At the MACE-MPA-0+D3(BJ) (machine-learned potential) level, AgAsCaO4 [Cmcm] shows an E_f of -1.85 eV/atom. At the HSE06 level, In4SSeSn2 [I-4] shows an E_f of -0.26 eV/atom. According to LDA, half-Heusler BiPtSc has an E_f of -1.00 eV/atom. According to r2SCAN, GeHfO8SiZr [I-4m2] has an E_f of -3.11 eV/atom. According to r2SCAN, Au9LiPd2 [P-3m1] has an E_f of -0.19 eV/atom. According to PBEsol, Mg3Se5Sn3Te [P3m1] has an E_f of -0.60 eV/atom. At the HSE06 level, Ga2In2S3Se [Pm] shows an E_f of -0.55 eV/atom. Measurements on TiS2 (hexagonal, P-3m1) find a formation enthalpy of -1.406 eV/atom (298 K). At the PET-OMAD-S (machine-learned potential) level, spinel titanium disulfide shows an E_f of -1.35 eV/atom. According to vdW-DF2, Na2CaSbH [P4/mmm] has an E_f of -0.65 eV/atom. According to PBEsol, Mo2TaTi [Fm-3m] has an E_f of -0.12 eV/atom. At the HSE06 level, In2SSn2Te4 [P-3m1] (remark: doubtful: it includes the strain energy of another functional's geometry) shows an E_f of -0.32 eV/atom. According to r2SCAN, ScV4W [F-43m] has an E_f of 0.14 eV/atom. According to HSE06, AuIn3Ti4 [P4/mmm] has an E_f of -0.24 eV/atom. At the r2SCAN level, HgMgSe4Zn2 [P3m1] shows an E_f of -0.83 eV/atom. According to MS-PBEl, TiSnSe4 [P-3m1] (remark: doubtful: it includes the strain energy of another functional's geometry) has an E_f of -0.69 eV/atom. At the PBEsol level, BiF6Ga [R-3] shows an E_f of -2.51 eV/atom. According to PBEsol, GaInN5Sc3 [Imm2] has an E_f of -1.18 eV/atom. At the PET-MAD-S 1.6+D3(BJ) (machine-learned potential) level, Cd3ClI2P [Pm] shows an E_f of -0.74 eV/atom. According to N12, Ca3Se2Te [P-3m1] has an E_f of -1.70 eV/atom. At the PET-MAD-S 1.6 (machine-learned potential) level, Ag5AuFr2S4 [C2/m] (remark: doubtful: it relaxed to a cell whose proportions differ from the given one's by over 8%) shows an E_f of -0.52 eV/atom. According to LDA, CoIn2Y [Cmcm] (remark: doubtful: it includes the strain energy of another functional's geometry) has an E_f of -0.39 eV/atom. At the r2SCAN level, CdNa2PbS2Se2 [Fmm2] shows an E_f of -0.77 eV/atom. According to LDA, MnGa2S4 [I-4] has an E_f of -0.77 eV/atom. According to AM05, Rb2H2Se [C2/c] (remark: doubtful: it includes the strain energy of another functional's geometry) has an E_f of -0.60 eV/atom.